SiH* dissociation to H* and Si* on the Rh(100) surface was studied in harmonic transition-state theory on rev-vdW-DF2 (remark: this method missed its lab check on barriers; the saddle is mainly another motion than the bond's breaking), where its log10 of the rate constant of the forward reaction in s⁻¹ at 200 °C equals 7.6, its log10 of the rate constant of the forward reaction in s⁻¹ at 300 °C equals 8.5, its log10 of the rate constant of the forward reaction in s⁻¹ at 400 °C equals 9.2 and its common logarithm of the rate constant of the back reaction in s⁻¹ per site, at 300 °C and unit coverages equals 6.2.
the reaction MoO2I2* → MoO2I* + I* on Mo(110) precovered with 7.1 CH3 per nm² (1.12 nm² cell) was studied in harmonic transition-state theory on r2SCAN+rVV10//rev-vdW-DF2 (remark: the same calculation in rev-vdW-DF2 missed its lab check on clean surfaces' barriers; the barrier may be too high, as the path starts above the reactants' lowest state; the saddle has no imaginary mode on a rigid slab; DFT didn't follow the whole path; may be too fast, as any rise to the separated fragments isn't counted), where its log10 of the rate constant of the forward reaction in s⁻¹ at 200 °C equals 1.6, its log10 of the rate constant of the forward reaction in s⁻¹ at 300 °C equals 3.4, its log10 of the rate constant of the forward reaction in s⁻¹ at 400 °C equals 4.7 and its base-10 logarithm of the reaction probability per incident gas molecule at 300 °C, if not blocked by the layer equals 0.0.
Within harmonic transition-state theory on RPBE//rev-vdW-DF2, CH3OH* → CH3* + OH* on the Ir(211) surface with 1.6 (EtCp) nm⁻² preadsorbed (slab cell with a surface area of 1.82 nm²) is found to have a log10 of the rate constant of the forward reaction in s⁻¹ at 200 °C of -3.3, a log10 of the rate constant of the forward reaction in s⁻¹ at 300 °C of -0.5, a log10 of the rate constant of the forward reaction in s⁻¹ at 400 °C of 1.5, a common logarithm of the rate constant of the back reaction in s⁻¹ per site, at 300 °C and unit coverages of -10.1 and a base-10 logarithm of the reaction probability per incident gas molecule at 300 °C, if not blocked by the layer of -16.6.
Within harmonic transition-state theory on r2SCAN+rVV10//rev-vdW-DF2, the surface reaction (CH3)2NNH2_ads → CH3N(CH2)NH2_ads + H_ads on Ru(0001) with 4.9 × 10¹⁴ cm⁻² of preadsorbed C2H5 (slab cell with a surface area of 1.02 nm²) (remark: the same calculation in rev-vdW-DF2 missed its lab check on clean surfaces' barriers; the layer has a lower arrangement that the search missed; the search may have missed a lower arrangement of the layer; may be too fast, as any rise to the separated fragments isn't counted) is found to have a log10 of the rate constant of the forward reaction in s⁻¹ at 200 °C of 5.2, a log10 of the rate constant of the forward reaction in s⁻¹ at 300 °C of 6.4 and a log10 of the rate constant of the forward reaction in s⁻¹ at 400 °C of 7.3.